Relaxed structures from a DFT study of the reaction Pt(CH2CHCH2)2* → Pt(CH2CHCH2)(CH2CHCH)* + H* on Si-terminated PtSi(011) (axes b < a < c) precovered with 15.8 Si per nm²

They can include metastable forms and reference structures, such as a clean host or a free molecule. Learned potentials proposed many of the starting structures, and made any amorphous part.

A slab (Pt48Si73), relaxed in rev-vdW-DF2 with the first 48 atoms held:
121
Lattice="13.2958 0 0 -5.9615 11.8844 0 0 0 30" pbc="T T F"
Si 6.135 1.099 6
Si 12.101 1.52 6
Si 1.321 4.07 6
Si 7.286 4.491 6
Si -3.494 7.041 6
Si 2.472 7.462 6
Si 4.988 10.012 6
Si -2.342 10.433 6
Pt 3.877 0.831 6.859
Pt 8.06 2.352 6.859
Pt -0.938 3.802 6.859
Pt 3.245 5.323 6.859
Pt 7.544 6.773 6.859
Pt -1.569 8.294 6.859
Pt 2.729 9.744 6.859
Pt 6.912 11.265 6.859
Pt 10.164 0.376 7.21
Pt 1.167 1.826 7.21
Pt 5.35 3.347 7.21
Pt 9.648 4.797 7.21
Pt 0.535 6.318 7.21
Pt 4.834 7.768 7.21
Pt -4.279 9.289 7.21
Pt 0.019 10.739 7.21
Si 7.906 0.108 8.069
Si 10.422 2.658 8.069
Si 3.091 3.079 8.069
Si 5.607 5.629 8.069
Si -1.723 6.051 8.069
Si 0.793 8.601 8.069
Si 6.758 9.022 8.069
Si -4.021 11.572 8.069
Si 4.608 0.151 9.099
Si 7.124 2.701 9.099
Si -0.206 3.122 9.099
Si 2.31 5.672 9.099
Si 8.275 6.093 9.099
Si -2.505 8.643 9.099
Si 3.461 9.065 9.099
Si 5.977 11.615 9.099
Pt 0.567 0.984 9.958
Pt 4.866 2.433 9.958
Pt 9.049 3.955 9.958
Pt 0.051 5.405 9.958
Pt 4.234 6.926 9.958
Pt 8.533 8.376 9.958
Pt -0.58 9.897 9.958
Pt 3.719 11.347 9.958
Pt 6.941 0.469 10.27
Pt 11.144 1.958 10.31
Pt 2.112 3.407 10.277
Pt 6.351 4.936 10.332
Pt -2.7 6.382 10.302
Pt 1.52 7.895 10.27
Pt 5.822 9.345 10.338
Pt -3.298 10.867 10.305
Si 1.747 10.21 11.033
Si 2.895 1.284 11.114
Si 8.882 1.695 11.147
Si -1.94 4.262 11.117
Si 4.082 4.638 11.08
Si -0.732 7.619 11.114
Si 6.584 7.219 11.18
Si 7.761 10.588 11.193
Si -0.381 1.265 12.18
Si 0.739 4.723 12.241
Si 3.336 7.156 12.211
Si -1.599 10.209 12.181
Si 4.479 10.539 12.177
Si 5.571 1.768 12.264
Si 8.076 4.25 12.291
Si 9.226 7.602 12.266
Pt 10.604 0.883 13.026
Pt 1.527 2.577 13.031
Pt 0.395 11.47 12.993
Pt 1.02 7.003 13.065
Pt 2.529 9.349 13.097
Pt -3.903 9.832 13.122
Pt 5.268 8.461 13.212
Pt 3.566 0.45 13.278
Pt -1.214 3.399 13.251
Pt 3.115 4.945 13.288
Pt 10.085 5.511 13.251
Pt -1.731 8.013 13.284
Pt 8.036 1.987 13.421
Pt 7.333 6.388 13.382
Pt 6.824 10.995 13.46
Pt 5.92 3.78 13.666
Si -0.859 5.774 14.071
Si 0.22 9.24 14.098
Si 2.676 11.584 14.075
Si 3.748 2.741 14.178
Si 4.97 6.17 14.192
Si 9.891 3.256 14.294
Si 7.432 8.803 14.338
Si 1.273 0.486 14.377
Si 5.458 0.032 15.263
Si 5.47 11.833 15.299
Si 0.878 2.772 15.509
Si 1.875 8.068 15.533
Si 4.234 8.55 15.524
Si 11.855 2.232 15.638
Si -3.477 9.336 15.635
Si 5.956 2.464 15.836
Si 2.686 4.936 15.849
Si 8.193 6.53 15.827
Si -2.82 11.57 15.764
Si 6.412 5.017 15.895
Si 10.187 5.376 15.902
Si -1.408 8.372 15.937
Si 8.223 1.828 16.072
Si -0.88 6.118 16.363
Si 2.689 11.37 16.398
Si 0.421 9.953 16.465
Si 3.662 2.84 16.577
Si 4.556 6.383 16.568
Si 7.797 8.677 16.662
Si 10.036 3.21 16.809
Si 4.779 10.379 17.03
Si 1.972 1.266 17.135
Si 1.372 6.381 17.224
